First-principles data

| Compound | Case | Functional | Remark | Result |
|---|---|---|---|---|
| amorphous In-Ga-Zn oxide (In:Ga:Zn = 2:3:1) | O atom (neighbours Ga at 1.90 Å (which has 5 O), Ga at 2.01 Å (5 O), In at 2.17 Å (6 O), Ga at 2.19 Å (5 O); 2.4 Å from the defect) at an O vacancy (charge +2; the missing O was bonded to 1 In and 2 Ga; nearest metals In at 2.1 Å, Ga at 2.3 Å, Ga at 2.5 Å, Ga at 2.6 Å and Ga at 3.5 Å), 1 eV broadening, energy scale calibrated to ZnO's measured peak | r2SCAN with half a core hole | not checked against measurements; a learned potential made the glass | peak cross-section of the O K-edge absorption (1st of 2 peaks) 1.40 Mb; peak cross-section of the O K-edge absorption (2nd of 2 peaks) 1.09 Mb |
| amorphous gallium zinc oxide with an atomic Ga:Zn ratio of 1:5 | O atom (neighbours Ga at 1.83 Å (which has 4 O), Zn at 1.96 Å (4 O), Zn at 1.99 Å (4 O), Zn at 2.44 Å (5 O)), defect-free, quenched sample 7, 1 eV broadening, energy scale calibrated to ZnO's measured peak | LAK with a full core hole on r2SCAN geometries | not checked against measurements; a learned potential made the glass | peak cross-section of the O K-edge absorption (1st of 3 peaks) 0.94 Mb; peak cross-section of the O K-edge absorption (2nd of 3 peaks) 0.80 Mb; peak cross-section of the O K-edge absorption (3rd of 3 peaks) 0.48 Mb |
| amorphous In-Ga-Zn-O (In:Ga:Zn = 2:1:2) | O atom (neighbours Zn at 1.96 Å (which has 4 O), Zn at 2.09 Å (4 O), In at 2.18 Å (5 O), In at 2.20 Å (5 O)), defect-free, quenched sample 5, 1 eV broadening, energy scale calibrated to ZnO's measured peak | r2SCAN with half a core hole | not checked against measurements; a learned potential made the glass | peak cross-section of the O K-edge absorption (1st of 3 peaks) 0.81 Mb; peak cross-section of the O K-edge absorption (2nd of 3 peaks) 0.93 Mb; peak cross-section of the O K-edge absorption (3rd of 3 peaks) 1.05 Mb |
| amorphous In-Zn oxide (In:Zn = 1:1) | O atom (neighbours Zn at 1.92 Å (which has 4 O), In at 2.08 Å (5 O), In at 2.10 Å (6 O), Zn at 2.41 Å (5 O)), defect-free, quenched sample 6, rearranged to a lower form, 1 eV broadening, energy scale calibrated to ZnO's measured peak | r2SCAN with a full core hole | not checked against measurements; a learned potential made the glass | peak cross-section of the O K-edge absorption (1st of 3 peaks) 1.03 Mb; peak cross-section of the O K-edge absorption (2nd of 3 peaks) 0.62 Mb; peak cross-section of the O K-edge absorption (3rd of 3 peaks) 0.40 Mb |